Simulation summary

Crystal & Theory & Interfacial work of separation [J m⁻²] & Smallest cross-interface atomic separation [Å] & Dipole potential step across the interface [eV] \\
\hline
anti-K2NiF4-type Ca$_4$Bi$_2$O (001)/cubic Ar (100) & r2SCAN+rVV10 & 0.105 & 3.13 & 0.512 \\
monoclinic V$_2$O$_5$ (001)/orthorhombic Ag$_3$PS$_4$ (110) & r2SCAN+rVV10 & 0.257 & 2.43 & 1.52 \\
P63mc CdS(10-10) on P42/mnm MgF2(110) & r2SCAN+rVV10 & 0.871 & 2.29 & -0.382 \\
hexagonal LaSeF (0001)/cubic Rb$_2$PbCl$_6$ (111) & r2SCAN+rVV10 & 0.438 & 2.79 & -2.24 \\